Simulation summary

At the LDA level, CuCoNb (space group No. 74) shows a density of states within about 0.2 eV of the Fermi energy of 1.318 states/eV per atom and a largest on-site spin moment of 0.000 Bohr magnetons.

At the PBE level, Pt2Fe5Ru (space group No. 65) shows a density of states within about 0.2 eV of the Fermi energy of 1.360 states/eV per atom, a spin polarization near E_F of -3.66 % and a largest on-site spin moment of 2.698 Bohr magnetons.

According to LDA, Cu3IrTi4 (space group No. 123) has a density of states within about 0.2 eV of the Fermi energy of 1.165 states/eV per atom.

According to r2SCAN+rVV10, NbRuBa2O6 (space group No. 123) has a density of states within about 0.2 eV of the Fermi energy of 0.189 states/eV per atom, a spin polarization near E_F of -71.73 % and a largest on-site spin moment of 0.900 Bohr magnetons.

According to LDA, LiTi3O6 (space group P-3m1) has a density of states within about 0.2 eV of the Fermi energy of 0.561 states/eV per atom, a spin polarization near E_F of 69.76 % and a largest on-site spin moment of 0.397 Bohr magnetons.

According to PBE, MoW (space group No. 67) (+3% (100) biaxial strain) has a density of states within about 0.2 eV of the Fermi energy of 0.565 states/eV per atom and an average Fermi velocity of 6.885 10⁵ m/s.

At the PBEsol level, CoFeMn (space group No. 107) (ε_[100] = -2%, uniaxial) shows a density of states within about 0.2 eV of the Fermi energy of 1.143 states/eV per atom, an average Fermi velocity of 2.739 10⁵ m/s, a largest on-site spin moment of 2.366 Bohr magnetons, a strain energy E_s of 2.130 meV/atom and a uniaxial stress (tension positive) of -3.137 GPa.

At the r²SCAN level, PtV3 (space group No. 223) (at the lattice parameters of Ti3Pt) shows a density of states within about 0.2 eV of the Fermi energy of 1.468 states/eV per atom and a largest on-site spin moment of 0.005 Bohr magnetons.

At the LDA level, Heusler InCu2Lu (shear strain of +1.5% between the [110] and [001] directions) shows a density of states within about 0.2 eV of the Fermi energy of 0.332 states/eV per atom and an average Fermi velocity of 7.176 10⁵ m/s.

According to LDA, ZnCdNiFe (space group No. 25) (+2.4% (001) biaxial strain) has a density of states within about 0.2 eV of the Fermi energy of 0.806 states/eV per atom, an average Fermi velocity of 2.701 10⁵ m/s, a spin polarization near E_F of -57.93 % and a largest on-site spin moment of 2.605 Bohr magnetons.

According to PBEsol, FeMn (space group No. 123) (remark: doubtful) has a density of states within about 0.2 eV of the Fermi energy of 1.503 states/eV per atom and an average Fermi velocity of 3.208 10⁵ m/s.

According to LDA, MoAl2 (space group No. 225) has a density of states within about 0.2 eV of the Fermi energy of 1.219 states/eV per atom, an average Fermi velocity of 3.584 10⁵ m/s and a spin polarization near E_F of -2.06 %.